| Formula | Symmetry | Case | Theory | Remark | Result |
|---|---|---|---|---|---|
| Ca3MoN4 | Pmn21, orthorhombic | - | r²SCAN | - | elastic constant (C11) 145 GPa; elastic constant (C12) 102 GPa; elastic constant (C13) 68.9 GPa; elastic constant (C22) 148 GPa; elastic constant (C23) 66.4 GPa; elastic constant (C33) 86.3 GPa |
| Ba2(C3O3N3)(OCN) | P-1, triclinic | hole carriers | HSE06+SOC | The holes are so heavy that they may hop rather than move in bands, which the calculation assumes | highest power factor over relaxation time (300 K) 3.0 ×10¹⁰ W/(m K² s); highest power factor over relaxation time (600 K) 3.1 ×10¹⁰ W/(m K² s); highest power factor over relaxation time (900 K) 4.0 ×10¹⁰ W/(m K² s) |
| Na2LiAlF6 | P21/c | holes | r²SCAN+SOC | The holes are so heavy that they may hop rather than move in bands, which the calculation assumes | highest power factor over relaxation time (300 K) 12 ×10¹⁰ W/(m K² s); highest power factor over relaxation time (600 K) 11 ×10¹⁰ W/(m K² s); highest power factor over relaxation time (900 K) 11 ×10¹⁰ W/(m K² s) |
| Y2GeO5 | C2/c, monoclinic | temperature: 600 K | r²SCAN | - | frequency below which heat is carried (50%) 55 cm-1; frequency below which heat is carried (90%) 233 cm-1 |
| Zn3FeInO6 | R3m, rhombohedral | - | r²SCAN+U and HSE06 | - | largest shear thickness coupling k2 0.8 %; largest clamped film e31f 0.27 C/m²; largest harvesting figure 0.71 GPa |
| La2Mo2O9 | P1, triclinic | - | r²SCAN | signs depend on the cell's orientation | piezoelectric stress coefficient (e31) -0.38 C/m²; piezoelectric stress coefficient (e32) 0.37 C/m²; piezoelectric stress coefficient (e33) 0.60 C/m²; piezoelectric stress coefficient (e34) 0.06 C/m²; piezoelectric stress coefficient (e35) -0.29 C/m²; piezoelectric stress coefficient (e36) 0.21 C/m² |
| Hf4AlC2S | P-6m2, hexagonal | - | PBEsol+SOC | - | resistivity at 300 K 21.0 μΩ cm |
| Hg2CdTe3 | Cc | - | HSE06+SOC | - | undoped Seebeck coefficient with scattering by density of states (300 K) -245 μV/K; undoped Seebeck coefficient with scattering by density of states (600 K) -115 μV/K; undoped Seebeck coefficient with scattering by density of states (900 K) -82 μV/K |
| ordered GeSe1.5S0.5 | Cm, monoclinic | CB electrons | r²SCAN+SOC | - | Seebeck coefficient at 900 K (doping 1e+18 per cm³) -560 μV/K; Seebeck coefficient at 900 K (doping 1e+19 per cm³) -363 μV/K; Seebeck coefficient at 900 K (doping 1e+20 per cm³) -180 μV/K; Seebeck coefficient at 900 K (doping 1e+21 per cm³) -80 μV/K |
| Al4CO4 | Cmc21, orthorhombic | - | r²SCAN | - | electron Frohlich coupling 1.14; electron polaron binding 112 meV; electron polaron mass 0.49 m_e; mean longitudinal polar phonon 96 meV |
| MnP2O8 | C2/c | at 300 K | r²SCAN+U | - | cubic forces at classical thermal displacements percent of harmonic 13; four phonon percent of heat carrying phonons scattering 14; tunnelling percent of conductivity 5 |
| LiGaRh4O8 | F-43m, cubic | - | r²SCAN | - | formation energy -1.26 eV per atom |
| MgZn2P2 | P-3m1 | - | r²SCAN | - | highest polar longitudinal frequency 344 cm-1 |
| Pt2B | P63/mmc, hexagonal | - | r²SCAN | has imaginary modes; without LO-TO splitting | highest zone-center phonon frequency 515 cm⁻¹ |
| Gd2OSeF2 | P63/m, hexagonal | temperature: 600 K | r²SCAN | - | lattice thermal conductivity (a) 1.2 W/(m K); lattice thermal conductivity (b) 1.2 W/(m K); lattice thermal conductivity (c) 3.0 W/(m K) |
| stannite CuZn2GaSe4 | I-42m, tetragonal | - | r²SCAN | signs depend on the cell's orientation | second-harmonic coefficient (d14) 32.0 pm/V |
| Cu2Mg7O9 | P-1, triclinic | - | r²SCAN | - | theoretical band gap 1.10 eV |
| Sr2OTe | P4/nmm | - | r²SCAN+rVV10 | - | highest phonon frequency 471 cm-1; highest longitudinal phonon frequency at gamma 471 cm-1; mean phonon frequency 167 cm-1; Debye temperature of the mean phonon frequency 320 K; widest phonon gap 63 cm-1; zero point energy 31.0 meV/atom |
| RbVOF3 | Pbam, orthorhombic | - | r²SCAN+U and HSE06 | - | electronic permittivity 2.28; ionic permittivity 3.91; refractive index 1.51; birefringence 0.070; reflectance below the gap 0.041; electronic polarisability 6.92 Å³ per formula unit |
| Sr2LaF8 | Immm, orthorhombic | - | r²SCAN | - | highest phonon frequency 404 cm-1; mean phonon frequency 212 cm-1; Debye temperature of the mean phonon frequency 407 K; widest phonon gap 0 cm-1; zero point energy 39.4 meV/atom; isochoric specific heat at 298 K 0.533 J/(g K) |
| Ba2ZnOsO6 | Fm-3m | - | r²SCAN | - | states at Fermi level with spin-orbit coupling 0.50 per eV per atom |
| Sb8Se3S9 | P-1 | electrons | r²SCAN+SOC | - | highest power factor over relaxation time (300 K) 11 ×10¹⁰ W/(m K² s); highest power factor over relaxation time (600 K) 21 ×10¹⁰ W/(m K² s); highest power factor over relaxation time (900 K) 27 ×10¹⁰ W/(m K² s) |
| MgCdSi2P4 | I-4, tetragonal | - | r²SCAN | - | powder d 46.9 pm/V; largest d with pump and harmonic polarised alike 64.1 pm/V; Miller ratio 0.105 pm/V |
| CaLaFeCrO6 | Pc | - | r²SCAN+U and HSE06 | - | static dielectric constant 42.3 |
| CaZn2F6 | P-31m, trigonal | - | r²SCAN | - | rms displacement along one axis at 298 K (Ca) 0.092 Å; rms displacement along one axis at 298 K (Zn) 0.094 Å; rms displacement along one axis at 298 K (F) 0.115 Å |
| SrPd2Si2 | I4/mmm, tetragonal | - | r²SCAN | - | rms displacement along one axis at 298 K (Sr) 0.083 Å; rms displacement along one axis at 298 K (Pd) 0.093 Å; rms displacement along one axis at 298 K (Si) 0.087 Å |
| SrV2O6 | P-31m | - | r²SCAN+SOC | - | undoped carriers of each sign (900 K) 6.1e+15 per cm³ |
| Mg2MoO4 | P4122, tetragonal | temperature: 600 K | r²SCAN+U | - | lattice thermal conductivity within one 100 nm grain (a) 4.9 W/(m K); lattice thermal conductivity within one 100 nm grain (b) 4.9 W/(m K); lattice thermal conductivity within one 100 nm grain (c) 4.7 W/(m K) |
| La3CuSiS7 | P63, hexagonal | temperature: 600 K | r²SCAN | - | median free path (heat carriers) 24 nm; median speed (heat carriers) 2.5 km/s; median lifetime (heat carriers) 8.7 ps |
| CaYO2(O2) | Cm | - | r²SCAN and HSE06 | - | static dielectric constant 9.0 |
| monazite-type CaSO4 | P21/c, monoclinic | CB electrons | HSE06+SOC | - | Seebeck coefficient at 900 K (doping 1e+18 per cm³) -556 μV/K; Seebeck coefficient at 900 K (doping 1e+19 per cm³) -359 μV/K; Seebeck coefficient at 900 K (doping 1e+20 per cm³) -177 μV/K |
| Ag2AuPS4 | Fmm2, orthorhombic | CB electrons | r²SCAN+SOC | - | Seebeck coefficient at 300 K (doping 1e+18 per cm³) -344 μV/K; Seebeck coefficient at 300 K (doping 1e+19 per cm³) -160 μV/K; Seebeck coefficient at 300 K (doping 1e+20 per cm³) -58 μV/K; Seebeck coefficient at 300 K (doping 1e+21 per cm³) -39 μV/K |